According to r2SCAN+rVV10, NiZnAl2 [P42/mnm] (partner: Al(111)) has a r2SCAN+rVV10 work of adhesion Wad with Al(111) of 2.33 J/m^2. At the r2SCAN+rVV10 level, O1 Sn1 Ti7 [P3m1, no. 156] (partner: Al(111)) shows a r2SCAN+rVV10 work of adhesion Wad with Al(111) of 2.88 J/m^2.